First-principles data

CH3(ads) → CH2(ads) + H(ads) on Mo(110) (CH3 precoverage 7.1 nm⁻²), supercell area of 1.12 nm² by RPBE//rev-vdW-DF2 (remark: the layer rearranges into a higher form than its reference, and a lower one may exist) → reverse activation energy relative to the separately adsorbed products 0.89 eV
H-precovered 4H-SiC(0001) surface with bilayer steps, bare only where the reaction needs open sites, reaction Al(CH3)3(g) → Al(CH3)2* + CH3* (dissociative adsorption) at two neighbouring atoms of a step's edge (bare C and bare C), 2.62 nm² supercell by RPBE//r²SCAN+rVV10 (remark: not checked against measurements) → adsorption energy before reaction, E(adsorbed) − E(separated) 0.20 eV, energy of reaction, from isolated reactants to product -1.95 eV
pseudomorphic Mg on Ti(0001) by r²SCAN+rVV10 → ε_∥ vs. own hcp (0001) (+ tensile, − compressive) -7.8 %
the gas-phase reaction ZnH(NHtBu) → ZnH + NHtBu by CCSD(T)//PBE0-D3(BJ) (remark: not checked against measurements) → BDE at 298 K 352.1 kJ mol⁻¹
hydroxylated monoclinic HfO2(-111), with 2.3 terminal OH and 2.3 bridging OH per nm², surface O atom (bonded to 2 H and Hf; donating an H bond to O; 0.1 Å above the adsorbate-free surface's top heavy atom) beside intact adsorbed ZrCl4, coverage 0.76 per nm² by r²SCAN on r²SCAN+rVV10 geometries (remark: at best metastable, as a reacted form is lower; a bond of the surface opens) → O Bader charge (ground state) -1.33 e, Bader charge of O with the core hole (hole charge included) -0.86 e
amorphous SiO2 with one OH group per six Si atoms (Si36O75H6 model), reaction Si-O + HF → Si-F + H-O of one molecule with one Si-O bond, one scissile bond of 1.61 Å selected for a low-lying transition state, with 4 O around the target Si and 2 Si around the leaving O, whose other bond is at 130° to it by r²SCAN+rVV10 (remark: not checked against measurements; the glass is a bond-switching model) → initial-state energy (molecule next to the bond) referenced to the free gas and the bare glass -0.53 eV
amorphous InGaZnO4 of low density (5.24 g/cm³), O atom (bonded to 2 In and 1 Zn; 2.90 Å from the defect) at an O vacancy holding one H (charge +1; as H on metal; the missing O was bonded to 1 In, 2 Ga and 1 Zn; nearest metals Ga at 2.0 Å, Ga at 2.0 Å, Zn at 2.1 Å, In at 2.4 Å and Zn at 3.7 Å) by r2SCAN (remark: not checked against measurements; a learned potential made the glass; the structure isn't a minimum in HSE06; without the cell's charged background, about 0.2 eV higher per unit of positive charge; with the core hole its sign may differ) → initial-state O 1s core-level shift (CLS) from the mean O binding energy in the defect-free film -0.21 eV, initial-state chemical shift of the O 1s XPS binding energy from the same atom's defect-free value 0.05 eV
w-GaN:(Mg,O) with Mg substituting 2.08% of cations and O substituting 2.08% of anions, zero external stress, single Ga47MgN47O SQS cell, lowest-lying free (unconstrained) switching path found, 48-f.u. cell by HSE06 on r²SCAN+rVV10 geometries → theoretical bandgap (at the transition state) 3.04 eV
aqueous reaction H11N7Si4 (SMILES N[Si]12N[SiH]3N[SiH](N[SiH](N3)N1)N2) + H3PO4 → H14N7O4PSi4 (SMILES N[SiH]1N[SiH]2N[SiH](N1)N[Si](N)(OP(=O)(O)O)N2), pure water as a continuum only, non-dissociated solutes at 1 mol/L by ωB97M-V/C-PCM//B3LYP-D4 (remark: checked against only a few measurements) → Gibbs free energy of reaction at 25 °C -119.0 kJ mol⁻¹
vacancy of B beside a vacancy of N in free-standing monolayer h-BN by HSE06 (remark: an unsure charge correction; such values missed their lab check) → E(−/2−) - E_VBM 6.33 eV, (-1/-2) charge transition level relative to the vacuum level -0.23 eV
CoSi2 (cobalt disilicide) (space group Fm-3m), Pd substituting for Co by RPBE + defect scattering theory (remark: not checked against measurements) → dρ_0/dc (c → 0) 3.99 μΩ cm per at.%
amorphous SiO2 surface with an OH density of 4.1 nm⁻², reaction O-H* + Ru(EtCp)(dmpd) → O-Ru(EtCp)* + Hdmpd (Ru(EtCp)(dmpd) = (2,4-dimethylpentadienyl)(ethylcyclopentadienyl)ruthenium) at a full inhibitor layer of trimethoxy(propyl)silane (bound by Si(nPr)(OMe)3 + H* → SiC5H13O2* + CH4O; 2.8 per nm²), less one molecule per cell,, 1.45 nm² slab cell, gas phase at 10 Pa by transition-state theory on rev-vdW-DF2//r²SCAN+rVV10 (remark: not checked against measurements; one patch of a glass that a learned potential made; the slab has a lower form; with estimated vibrations) → log10 of the net turnover frequency in s⁻¹ at 150 °C, neglecting competing reactions -13.8, log10 of the net turnover frequency in s⁻¹ at 250 °C, neglecting competing reactions -10.2, log10 of the net turnover frequency in s⁻¹ at 350 °C, neglecting competing reactions -7.8
hydrogenated amorphous silicon carbonitride (SiCN:H) with 21% H (modelled as Si46N32C26H28), reaction Si-N + H2O → Si-OH + H-N of one molecule with one Si-N bond, at one 1.79 Å bond picked for a low transition state and for a low product, with the attacked Si bonded to 1 H and 3 N, and the leaving N to 3 Si at angles of 89° and 120° to the bond by r²SCAN on r²SCAN+rVV10 geometries (remark: the same calculation in r2SCAN+rVV10 missed its lab check on reaction energies; the glass is a bond-switching model; this glass's gap and easiest reactions may be those of defects) → reaction energy relative to the gas-phase molecule and the pristine glass (negative = exothermic) -1.57 eV
nitrogen incorporated in place of oxygen in an amorphous In-Ga-O network (In-to-Ga ratio of 1 to 5), O site originally coordinated by three Ga atoms at 1.85, 1.90 and 1.91 Å by HSE06 (relaxed in HSE06) (remark: a learned potential made the glass; not checked against measurements, and a related check on crystals missed; one site in one model) → energy change on filling the oxygen vacancy from ½N2 (charge 0 before and -1 after, Fermi level at the conduction band edge, negative if favourable) -1.91 eV, energy change on filling the oxygen vacancy from ½N2 (charge +2 before and -1 after, Fermi level at the conduction band edge, negative if favourable) -2.56 eV
gaseous NbH3⁻, anion of: niobium trihydride by ωB97M-V//ωB97X-D3(BJ) → spin multiplicity of the ground state 4
clean (110)-oriented RuAl surface, surface Ru atom (bonded to 6 Al and 4 Ru, and to 2 C of the adsorbate; 0.2 Å above the adsorbate-free surface's top heavy atom; one of 2 alike) beside intact adsorbed CpH, at a coverage of 1.00/nm² by PBEsol ΔSCF on r²SCAN+rVV10 geometries (remark: its lab check passed, but had no case like this; its calibration, in a metal, may not carry over) → Ru 3d5/2 core-level binding energy (CLBE, Fermi-level reference, aligned to one measured peak) 278.96 eV
diffusion of the Si vacancy along the coincidence interface of B20 CoSi(001) with Ru(0001), 5:15 coincidence cell, rotation angle 11.6°, Ru strained by 2.5% and -1.4% by PBEsol (remark: the same calculation in r2SCAN missed its lab check; an idealized interface; not relaxed in its magnetic state; the interface was relaxed in a higher electronic state) → migration energy along [100] 1.50 eV, migration energy along [010] 1.50 eV, migration barrier along the easiest direction, referenced to bulk 0.47 eV, migration barrier in the easiest direction minus the bulk's, plus the segregation energy -0.39 eV
bare, distorted (100) surface of cubic TaN, F atom (in C4F6; bonded to C; F-C 1.34 Å; one of 2 alike) of reacted octafluorocyclobutane (split into C4F6 (on Ta) and 2 × F (on Ta)), at a coverage of 0.65/nm² by r²SCAN+rVV10 (remark: the thin slab distorts; the surface is metastable, as it has a lower form; other products may be lower) → height z (z = 0 at the top heavy atom of the adsorbate-free surface) 3.7 Å
gaseous OsBr3⁺, triplet, cation of: osmium tribromide by ωB97X-D3(BJ) → zero-point energy 0.077 eV
Al(CH3CH(CH2)CH3)2(Cp)* → Al(CH3CH(CH2)CH3)2* + (Cp)* on the Al/Ni-terminated NiAl(110) surface by harmonic transition-state theory on rev-vdW-DF2 (remark: this method missed its lab check on barriers; no saddle, as the path falls straight to the products) → 200 °C forward rate constant, log10(k/s⁻¹) 12.5, 300 °C forward rate constant, log10(k/s⁻¹) 12.4, 400 °C forward rate constant, log10(k/s⁻¹) 12.3, log10 k_b (s⁻¹ per site, unit coverages) at 300 °C 6.1, log₁₀ of the surface reaction probability per collision from the gas phase at 300 °C 0.0
adsorbed layer of C atoms on Ni/Si-terminated NiSi(111), supercell area of 1.16 nm² by RPBE//rev-vdW-DF2 (remark: not checked against measurements) → average formation energy per adsorbate at a coverage of 0.9 nm⁻², relative to gas-phase CH4 and H2 2.26 eV, average formation energy per adsorbate at a coverage of 5.2 nm⁻², relative to gas-phase CH4 and H2 2.28 eV
amorphous phase of In-Ga-Zn-O with 5:1:6 cation stoichiometry, In atom (bonded to 6 O; to 5 O without the defect; 3.75 Å from the defect) at an O vacancy (charge 0; the missing O was bonded to 3 In; nearest metals In at 1.3 Å, In at 2.2 Å, In at 3.0 Å, Zn at 3.3 Å and In at 3.3 Å) by HSE06 on r²SCAN geometries (remark: such values missed their lab check, which had only other elements; a learned potential made the glass; includes a lasting rearrangement of the glass) → ¹¹⁵In nuclear quadrupole coupling constant (C_Q) 207 MHz
Co_4 on clean Ti-terminated TiN(111), unreacted with the surface by r²SCAN+rVV10 (remark: this method missed its lab check; the slab's magnetism may be an artefact; its magnetic state differs between methods) → energy of the heaped or upright form less the flat-lying form 1.62 eV
(2×1)-reconstructed Si(100) surface with each dimer atom capped by a single H, gain peak (mostly the antisymmetric C-H stretch of CH2 bonded to C and Si) in the infrared difference spectrum (after less before, reacting groups only, field normal to the surface, 20 cm-1 line width) of the step Si-H* + Si(nPr)(OMe)3 → Si-Si(nPr)(OMe)2* + MeOH, 1.2 nm² surface cell by r²SCAN+rVV10 (remark: not checked against measurements; this method's intensities are noisy on Si and Ge, and weak ones by twofold or more; the product may have lower forms) → infrared intensity per cell of a single line as high as the gain peak 13 km/mol